1. TiNi₃Si₈ (No. 166), cobalt dopant on a nickel site (site 2 of 2), on 1 of 12 sublattice sites: DFT-r2SCAN ΔE_sub -0.59 eV
2. Mo₂GaC MAX phase, chromium dopant on a gallium site, on 1 of 8 sublattice sites: DFT-PBEsol ΔE_sub 1.73 eV
3. Zr₅Si₃ (No. 162), antimony dopant on a silicon site, on 1 of 18 sublattice sites: r²SCAN+SOC (remark: doubtful: it includes the strain energy of another functional's geometry) ΔE_sub 0.33 eV
4. ZrAg₂ (No. 139), tantalum dopant on a zirconium site, on 1 of 9 sublattice sites: MACE-MPA-0 (machine-learned potential) ΔE_sub 1.75 eV
5. Al₃P₂Sb (No. 156), silicon dopant on a phosphorus site (site 1 of 2), on 1 of 18 sublattice sites: revTPSS (remark: doubtful: it includes the strain energy of another functional's geometry) ΔE_sub 1.41 eV
6. MgHfPd₂ (No. 225), manganese dopant on a hafnium site, on 1 of 8 sublattice sites: DFT-PBEsol ΔE_sub 1.37 eV
7. HfPdTe₄ (No. 164), chlorine dopant on a tellurium site (next to 3 Pd), on 1 of 16 sublattice sites: MACE-MPA-0 (machine-learned potential) (remark: doubtful: it includes the strain energy of another functional's geometry) ΔE_sub -0.29 eV
8. Ba₂CoPtO₆ (No. 225), zinc dopant on a cobalt site, on 1 of 4 sublattice sites: DFT-r2SCAN (remark: not the ground state; doubtful: the run may have ended in a false, metastable or unconverged electronic or spin state) ΔE_sub -0.28 eV
9. Pt₂Ge (No. 157), lead dopant on a platinum site (11-fold site), on 1 of 18 sublattice sites: r²SCAN+SOC (remark: doubtful: it includes the strain energy of another functional's geometry) ΔE_sub 1.57 eV
10. Na5CuO2S (P4/mmm), Ag substituting for Cu, 1 in 4: vdW-DF2 ΔE_sub 0.86 eV
11. BeSnPAs (No. 24), gallium dopant on a tin site, on 1 of 8 sublattice sites: DFT-r2SCAN (remark: doubtful) ΔE_sub -0.05 eV
12. La₅Co₂Te (No. 69), selenium dopant on a tellurium site, on 1 of 4 sublattice sites: DFT-HSE06 ΔE_sub -0.21 eV
13. Ca₂HgSn (No. 225), silver dopant on a mercury site, on 1 of 8 sublattice sites: DFT-r2SCAN ΔE_sub 0.52 eV
14. NbRhCuIn (No. 216), vanadium dopant on a niobium site, on 1 of 8 sublattice sites: vdW-DF2 (remark: doubtful: it includes the strain energy of another functional's geometry) ΔE_sub 0.53 eV
15. ordered Ta₀.₂₅Nb₀.₇₅P (No. 8), zirconium dopant on a tantalum site (site 2 of 2), on 1 of 4 sublattice sites: DFT-PBEsol ΔE_sub -0.29 eV
16. Ca2PdNi3As4 (P-4m2), Au substituting for Pd, 1 in 4: PET-OMat-S (machine-learned potential) ΔE_sub 0.80 eV